compound, symmetry, system, method, remark, result
adsorbate-free (010) face of NiSi (Miller indices referred to the Pnma cell with b shortest), -, "reaction MoCl5 → MoCl4* + Cl* at a full inhibitor layer of aniline (bound by aniline → C6H6N* + H*; 2.7 per nm²), less one molecule per cell,, cell footprint 1.13 nm², gas pressure set to 10 Pa", transition-state theory on r2SCAN+rVV10, not checked against measurements; an upper limit; other bonds change too; the slab has a lower form; with estimated vibrations, "log10 of the net rate per site in s⁻¹, ignoring competing reactions (250 °C) 4.1; log10 of the net rate per site in s⁻¹, ignoring competing reactions (400 °C) 4.1; log10 of the net rate per site in s⁻¹, ignoring competing reactions (550 °C) 4.0"
CH3C* → CH3* + C* on Ru(10-15), -, -, harmonic transition-state theory on optB88-vdW//rev-vdW-DF2, the same calculation in rev-vdW-DF2 missed its lab check on barriers, "log10 of the forward rate constant in s⁻¹ (200 °C) 1.2; log10 of the forward rate constant in s⁻¹ (300 °C) 3.2; log10 of the forward rate constant in s⁻¹ (400 °C) 4.7; log10 of the backward rate constant in s⁻¹ (300 °C, per site at unit coverages) 2.3"
Cl/Si(100)-(2×1) at one Cl per dimer atom, -, "SiH4 adsorbed, cell footprint 1.18 nm², gas pressure set to 10 Pa", transition-state theory on rev-vdW-DF2//r2SCAN+rVV10, not checked against measurements, "log10 of the equilibrium fractional coverage by the intact molecule, ignoring reactions (250 °C) -8.2"
amorphous HfO2 surface bearing 6.7 OH groups per nm², -, "reaction O-H* + MoO2Cl2 → O-MoO2Cl* + HCl at a full inhibitor layer of trimethoxy(propyl)silane (bound by Si(nPr)(OMe)3 + H* → SiC5H13O2* + CH4O; 2.5 per nm²), less one molecule per cell,, cell footprint 1.19 nm², gas pressure set to 10 Pa", transition-state theory on rev-vdW-DF2//r2SCAN+rVV10, not checked against measurements; an unconfirmed saddle; one patch of a glass that a learned potential made; the separated products may be too high; with estimated vibrations, "log10 of the net rate per site in s⁻¹, ignoring competing reactions (250 °C) 4.2; log10 of the net rate per site in s⁻¹, ignoring competing reactions (400 °C) 3.9; log10 of the net rate per site in s⁻¹, ignoring competing reactions (550 °C) 3.4"
V_O at the 180° (100) DW in polar o-phase Hf0.5Zr0.5O2 (Pca2_1), -, "with the tetragonal pattern reversed and the polar layers in register, cations ordered in planes that alternate along c, charge 0, defect at (0.25, 0.25, 0.25) of the non-polar parent's cell, 4-fold O site, one defect per 51 Å² of wall", PBEsol on r2SCAN+rVV10 geometries, not checked against measurements, binding energy to the wall (positive if they attract) 0.105 eV; size of its energy difference between the two domains 0.032 eV
amorphous SiO2 surface bearing 4.1 OH groups per nm², -, "reaction [C2H3O2]* + WCl5 → Cl* + [C2H3O2]WCl4 at a full inhibitor layer of acetic acid (bound by AcOH + OH* → C2H3O2* + H2O; 3.4 per nm²), 1.45 nm² of surface per supercell", r2SCAN+rVV10, not checked against measurements; one patch of a glass that a learned potential made; the slab has a lower form, reaction energy (from the separated reactants to the adsorbed products) -1.05 eV; reaction energy (from the separated reactants to the separated products) -0.23 eV
aqueous equilibrium [SiO2(C2H3O2)(OH)]²⁻ + C2H4O2 + H2O ⇌ [Si(C2H3O2)2(OH)4]²⁻, -, "ligand, in any protonation state: acetate", PBE0-D3(BJ)/SMD//B3LYP-D4 with 12 explicit outer waters, "not checked against measurements, and ωB97M-V/SMD's mean absolute error on binding constants is 1.8 log units", log10 of the equilibrium constant at 25 °C -5.8
β-Ga2O3 (C2/m) with Sn on 8.33% of the Ga sites (3.2×10²¹ cm⁻³), -, "periodic array of neutral dopants, site beside 6 O, at the undoped r2SCAN lattice, site symmetry m, no spin-orbit coupling", HSE06 on r2SCAN geometries, not checked against measurements; the Fermi level is uncertain, Fermi level above the conduction band edge 1.962 eV
amorphous oxide with a metal composition of In:Ga:Zn = 5:1:6, -, "In atom (bonded to 5 O at 2.04 to 2.28 Å), no defects, quench #3", HSE06 on r2SCAN geometries, "such values missed their lab check, which had only other elements; a learned potential made the glass", quadrupole coupling C_Q of ¹¹⁵In -268 MHz
monoclinic ZrO2, -, "Be(Zr) defect, charge -2, atom: Zr with 7 O at 2.03 to 2.32 Å and 1 Be at 2.63 Å, 2.6 Å from the defect", r2SCAN, -, Bader charge of Zr (ground state) 2.63 e; change in the Bader charge of Zr (from the perfect crystal) -0.03 e
random zinc-blende ZnSe0.75Te0.25 alloy, -, -, r2SCAN, -, mean Bader charge of Zn 0.78 e; mean Bader charge of Se -0.84 e; mean Bader charge of Te -0.61 e
clean Mo(110) single-crystal surface, -, "ordered monolayer of the carboxylic acid C9H18O2 (R-COOH → RCOO* + ½ H2, R = octyl), 2-molecule cell, 4.09 molecules/nm²", optB88-vdW on rev-vdW-DF2 geometries, "not checked against measurements; a carboxylate has bent over, and binds through its carbon too", "reaction energy per molecule (from the uncoated surface and the gas, negative if favourable) -3.20 eV"
ZnInGaO4, R3m, Rh(Zn) defect, DD-RSH-CAM, less sure for a partly filled d or f shell; the host's gap may be too wide, transition level above valence band (+3/+2) 1.40 eV; transition level below conduction band (+3/+2) 3.07 eV; transition level above valence band (+2/+1) 1.91 eV; transition level below conduction band (+2/+1) 2.56 eV; transition level above valence band (+1/0) 3.83 eV; transition level below conduction band (+1/0) 0.63 eV
c-BN, -, W(B) defect, HSE06, -, "distance from the W atom to its nearest neighbour, N (charge +2) 1.83 Å; displacement of the W atom from the lattice site (charge +2) 0.02 Å; distance from the W atom to its nearest neighbour, N (charge +1) 1.86 Å; displacement of the W atom from the lattice site (charge +1) 0.02 Å; distance from the W atom to its nearest neighbour, N (charge 0) 1.84 Å; displacement of the W atom from the lattice site (charge 0) 0.18 Å"
gas-phase reaction La(iBu)3 → La(iBu)2 + iBu, -, -, a collision-limit estimate on ωB97M-V//PBE0-D3(BJ), not checked against measurements, log10 of an upper bound on the high-pressure rate constant in s⁻¹ (200 °C) -10.8; log10 of an upper bound on the high-pressure rate constant in s⁻¹ (300 °C) -5.2; log10 of an upper bound on the high-pressure rate constant in s⁻¹ (400 °C) -1.2
GaN(0001) with 0.75 ML OH + 0.25 ML H2O on the surface Ga atoms, -, "reaction OH* + BuSH → SBu* + H2O (BuSH = butanethiol), 1.05 nm² of surface per supercell", rev-vdW-DF2//r2SCAN+rVV10, not checked against measurements; other bonds change too; the polar slab has an unscreened field; the slab has a lower form, reaction energy (from the separated reactants to the adsorbed products) -0.57 eV; reaction energy (from the separated reactants to the separated products) -0.07 eV; desorption energy of the gaseous product 0.50 eV
clean (111) facet of Pt, -, "MoOF4 adsorbed, 1.07 nm² of surface per supercell", r2SCAN+rVV10, its electronic state is in doubt, "change in the cell's dipole moment on adsorption (positive if its positive end points outward) -0.10 e Å; change in work function on adsorption 0.17 eV; zero-point correction to the adsorption energy 0.00 eV; harmonic entropy of adsorption (250 °C, 1 bar) -152 J/(mol K)"
extra ruthenium atom in fluorosilicate glass (SiOF) with F content of 7%, -, "net charge +3, Fermi energy at midgap, cell average over ground-state sites", r2SCAN+rVV10 on r2SCAN geometries, not checked against measurements; the glass is a bond-switching model, solution energy (against bulk Ru) 10.93 eV; solution energy (against a free Ru atom) 4.26 eV
bare hexagonal La2O3(0001), -, "reaction La(hfac)* + Hhfac(g) → La(hfac)2* + H* (on O) at a top La atom (originally bonded to 6 O), 1.20 nm² cell", rev-vdW-DF2//r2SCAN+rVV10, not checked against measurements, reaction energy of the ligand's uptake -2.48 eV
W at the Σ5 (210)[001] symmetric tilt grain boundary in fcc Ir, -, "substituting for Ir, 6.05 solute atoms per nm²", r2SCAN, -, "shortest W-Ir distance 2.59 Å; Bader charge of the W solute 1.34 e; expansion normal to the boundary, relative to the clean one 0.03 Å"
B-Ta2O5, C2/c, Hf(Ta) defect, r2SCAN with HSE06 band edges + a polaron self-interaction correction, a charge may not be stable; such peaks were too low in GaN; this method missed its lab check on levels, emission peak if radiative (electron capture at charge 0) 2.66 eV
gaseous Si(SiCl3), -, name: (trichlorosilyl)silicon, ωB97M-V//ωB97X-D3(BJ), -, ground-state spin multiplicity 2
a 6-atom Ir cluster on Ti(0001), -, "lowest form found, unreacted with the surface", RPBE, "the same calculation in r2SCAN+rVV10 missed its lab check; a larger cell may hold a lower, longer shape; the slab's magnetism may be an artefact", energy to detach one atom as an isolated adatom -0.06 eV
the reaction ScCp2* → Sc(cyclo[CCHCHCHCH])(Cp)* + H* on Al/Sc-terminated Al3Sc(111), -, -, optB88-vdW//rev-vdW-DF2, this method puts whole depositions too far uphill, reaction energy (each species adsorbed separately) -0.43 eV
wurtzite-type AlN with scandium substituted on 33.3% of the cation sites, -, "(0001) growth plane, +2% biaxial strain, one quasi-random Al32Sc16N48 simulation cell, free of domain walls", PBEsol, not checked against measurements, "piezoelectric constant d33,f of a clamped film (along its normal) 26.54 pm/V"
an O vacancy with added F near the interface of Si4O5N2 on Si(001), -, 0.3 Å into the amorphous Si4O5N2 from interface 1, HSE06, one site in one model; its depth differs with its charge; not checked against measurements, binding energy (positive if bound) relative to interstitial F 4.7 Å into the amorphous Si4O5N2 (Fermi level at the VBM of Si) 1.92 eV
decomposition of adsorbed cyclo[CH2CH2CHCHCH] to adsorbed cyclopentadiene and an adsorbed hydrogen atom on the Co/Si-terminated (110) face of CoSi2, -, -, harmonic transition-state theory on rev-vdW-DF2, "this method missed its lab check on barriers; the barrier may be too low, as DFT didn't follow the whole path", "log10 of the forward rate constant in s⁻¹ (200 °C) 6.9; log10 of the forward rate constant in s⁻¹ (300 °C) 7.9; log10 of the forward rate constant in s⁻¹ (400 °C) 8.5; log10 of the backward rate constant in s⁻¹ (300 °C, per site at unit coverages) 7.1"
the gas-phase dissociative electron attachment e⁻ + Zr(MeCp)Me(OMe) → ZrMe(OMe) + MeCp⁻, -, -, B2GP-PLYP-D3(BJ)//ωB97X-D3(BJ), not checked against measurements; a ground state's spin is unsure, thermochemical threshold energy at 0 K 3.17 eV
the reaction Rh(acac)3* → Rh(CH3C(O)CHC(CH2)O)(acac)2* + H* on Rh(111) precovered with 3.8 CO per nm², -, "1.57 nm² cell, acac: acetylacetonate", optB88-vdW//rev-vdW-DF2, "the same calculation in rev-vdW-DF2 missed its lab check on clean surfaces' barriers; the barrier may be too high, as the path starts above the reactants' lowest state", "activation barrier from the adsorbed reactant 0.52 eV; energy of the transition state less that on the clean surface, both relative to the gas -0.62 eV"
zincblende GaP, -, Cr(i) defect, r2SCAN with HSE06 band edges, a lower state may be missing; less sure for a partly filled d or f shell, transition level above valence band (+1/0) 2.00 eV; transition level below conduction band (+1/0) 0.26 eV
In2O3 in the amorphous state, -, "O atom (bonded to 4 In; 2.66 Å from the defect) at interstitial H (charge -1; as H on metal; nearest metals In at 1.9 Å, In at 2.0 Å, In at 2.9 Å, In at 3.0 Å and In at 3.2 Å)", r2SCAN, "not checked against measurements; a learned potential made the glass; usually not the lowest form at this charge; without the cell's charged background, about 0.2 eV higher per unit of positive charge; with the core hole its sign may differ", initial-state O 1s binding-energy shift (relative to its element's mean in the defect-free film) 0.01 eV; initial-state O 1s binding-energy shift (relative to the same atom without the defect) 0.10 eV
NiAl, Pm-3m, "one C atom captured by the Ni monovacancy, C coordinated by 1 Ni and 4 Al", r2SCAN, -, vibrational energy ħω of C in the fixed host (lowest of three modes) 51 meV; vibrational energy ħω of C in the fixed host (middle of three modes) 76 meV; vibrational energy ħω of C in the fixed host (highest of three modes) 76 meV